Computed values

Task: estimate the r²SCAN result for a H–Cl defect pair (H$_\text{i}$–Cl$_\text{Te}$) in zinc-blende ZnTe (q = 0, C2v).
Answer: mean H–Zn distance over 2 neighbors of the defect H atom in a 64-site cell with one k-point 1.712 Å, mean Cl–Zn distance over 2 neighbors of the defect Cl atom in a 64-site cell with one k-point 2.391 Å and total spin moment m$_{spin}$ 0 μ_B